cubic Ta (space group #229), Mg_Ta at the 1/2⟨111⟩ screw dislocation, 1/2⟨111⟩ dislocation, line along ⟨111⟩, one defect every 8.5 Å along the dislocation
functional: r2SCAN on PBEsol geometries
remark: this method missed its lab check
binding energy to the dislocation (positive = attractive): 0.14 eV

cubic Cu (space group #225), substitutional Co (Cu site) at the 1/2⟨110⟩ dislocation of edge character, b = 1/2⟨110⟩, ξ ∥ ⟨112⟩, (111) glide plane, defect repeated periodically every 8.7 Å along the line
functional: PBEsol
remark: the same calculation in r2SCAN missed its lab check; only the best place tried, as it's hardly bound or is repelled
binding energy to the dislocation (positive = attractive): 0.00 eV

cubic W (space group #229), interstitial sulfur atom at the 1/2⟨111⟩ screw dislocation, 1/2⟨111⟩ dislocation, line along ⟨111⟩, one defect every 8.2 Å along the dislocation
functional: r2SCAN on PBEsol geometries
remark: this method missed its lab check
binding energy to the dislocation (positive = attractive): 4.56 eV

cubic Ge (space group #227), Cu interstitial at the Lomer dislocation, Burgers vector 1/2⟨110⟩, line along ⟨110⟩, glide plane (001), core structure: 5/7 ring, one defect per 16.1 Å of line
functional: r2SCAN
remark: this method missed its lab check in Si; the clean dislocation would itself be charged; the crystal between the cell's cores is strongly sheared
defect–dislocation binding energy for q = +1, positive for attraction: 0.42 eV

GaN (space group P63mc), interstitial Ni at the threading screw (c-type) dislocation, Burgers vector [0001], line along [0001], lowest core structure found, one defect per 10.4 Å of line
functional: r2SCAN
remark: this method missed its lab check in Si
binding energy to the dislocation (positive = attractive) at a Fermi level 1.02 eV above the VBM: 4.02 eV
binding energy to the dislocation (positive = attractive) at a Fermi level 2.25 eV above the VBM: 4.34 eV

hexagonal aluminum nitride (AlN) (space group #186), Mg substituting for Al at an a-type threading edge dislocation (TED), Burgers vector 1/3⟨11-20⟩, line along [0001], glide plane (1-100), core structure: 4 ring, one defect per 10.0 Å of line
functional: HSE06 on r2SCAN geometries
remark: the same calculation in r2SCAN missed its lab check in Si; the clean core has a lower form, which was corrected for
binding energy to the dislocation (positive = attractive) at a Fermi level 0.5 eV above the VBM: 2.22 eV
binding energy to the dislocation (positive = attractive) at a Fermi level 3.72 eV above the VBM: 1.57 eV

Si (space group Fd-3m), N on Si's site at the Frank partial of interstitial type, Burgers vector 1/3⟨111⟩, line along ⟨110⟩, fault plane (111), core structure: 5/7 ring, with every atom fourfold, one defect per 15.4 Å of line
functional: r2SCAN
remark: this method missed its lab check
binding energy to the dislocation (positive = attractive) at a Fermi level 0.16 eV above the VBM: 2.43 eV
binding energy to the dislocation (positive = attractive) at a Fermi level 0.42 eV above the VBM: 2.43 eV

hexagonal Ru (space group #194), interstitial B atom at a basal edge dislocation with b = 1/3⟨11-20⟩, b = 1/3⟨11-20⟩, ξ ∥ ⟨1-100⟩, gliding on (0001), periodic images of the defect 9.3 Å apart along the line
functional: RPBE on PBEsol geometries
remark: the same calculation in r2SCAN missed its lab check in other metals
binding energy to the dislocation (positive = attractive): 1.96 eV